Computed values

ωB97M-V/SMD//B3LYP-D4 run on wet-etch step in which aqueous HF cleaves the Si-Si bond of the SiH₂(OH)-Si(GeH₃)₃ cluster representing SiGe, 3 additional explicit water molecules, 1 M etchant, associative mechanism (remark: this method missed its lab check) finished: ΔG‡(25 °C, largest rise from reactants or any earlier minimum) = 61.5 kJ mol⁻¹, log10(k_Eyring/s⁻¹) per bond at 25 °C with 1 mol/L etchant = 2.0, base-10 logarithm of the second-order rate constant per bond in L/(mol·s) from the Eyring equation at 25 °C and infinite dilution = 2.0
ωB97M-V//ωB97X-D3(BJ) run on the gas-phase dissociative electron attachment e⁻ + Ni(C2Me2)(CO)3 → Ni(C2Me2)(CO)2⁻ + CO, C2Me2: 2-butyne (remark: not checked against measurements; the double hybrid and the other functionals disagree) finished: 0 K thermochemical limit for the reaction = 0.42 eV
r²SCAN+rVV10//rev-vdW-DF2 run on reaction MoCpN* → Mo(Cp)* + N* on Mo/N-terminated β-Mo2N(001) (remark: this method puts whole depositions too far uphill) finished: energy of reaction with all species adsorbed separately = 0.11 eV
r²SCAN+rVV10 run on slab model of the tetragonal HfO₂ (110) surface (P42/nmc, free-standing, 4 cation layers), Miller indices referred to a 3.6 × 3.6 × 5.2 Å cell, 2 H₂O adsorbed per 26 Å² surface cell on each side (remark: this method missed its lab check; the bare film was held to its symmetry) finished: E_ads per H₂O on the clean slab (negative if exothermic) = -2.246 eV